At the HSE06 level, a Mo atom occupying a Ge lattice site in tetragonal GeO$_2$ (1 of 8 replaced) shows a substitution energy of 0.04 eV.
According to r²SCAN, a La atom occupying an Yb lattice site in Yb-Hg compound YbHg$_2$ [P6/mmm] (1 of 12 replaced) has a substitution energy of -0.16 eV.
According to r2SCAN+SOC, Cl substituting for S (site 7 of 10) in Ta3NbMoS10 [Cm] (1 in 30) (remark: doubtful: it includes the strain energy of another functional's geometry) has a substitution energy of -0.59 eV.
According to GGA-PBEsol, a Nb atom occupying a Ta lattice site (next to 13 Ta and 1 Te) in a sheet of Ta$_5$Te$_2$ (tantalum telluride) (1 of 20 replaced) has a substitution energy of -0.02 eV.
According to r2SCAN+SOC, a Cd atom occupying a Cu lattice site (next to 6 Hf and 3 Zn) in Hf-Cu-Zn compound HfCuZn [P31m] (1 of 9 replaced) has a substitution energy of 1.12 eV.
According to LDA, a Ge atom occupying an In lattice site in In$_2$AlTe$_4$ (indium aluminum telluride) [I$\bar{4}$2m] (1 of 8 replaced) has a substitution energy of 0.73 eV.
According to GGA-PBEsol, a Gd atom occupying a Mo lattice site (site 1 of 2) in MoN (molybdenum nitride) [P6$_3$/mmc] (1 of 16 replaced) has a substitution energy of -0.99 eV.
At the GGA-PBEsol level, Ti substituting for Nb in Nb2Cr3Fe [R-3m] (1 in 8) shows a substitution energy of -0.35 eV.
According to r²SCAN, Sn substituting for Al (next to 8 Al and 4 Zr) in ZrTi2Al5 [I4/mmm] (1 in 25) has a substitution energy of 0.73 eV.
At the OFR2 level, a Si atom occupying a C lattice site in Ta$_3$CN$_2$ [P$\bar{6}$m2] (1 of 8 replaced) (remark: doubtful: it includes the strain energy of another functional's geometry) shows a substitution energy of 3.65 eV.
According to r²SCAN, Bi substituting for Sn in MgCu2SnTe4 [I-42m] (1 in 4) has a substitution energy of 0.80 eV.
At the PET-OMat-S (machine-learned potential) level, Zn substituting for Ni in TiNiAg [I4mm] (1 in 9) shows a substitution energy of 0.50 eV.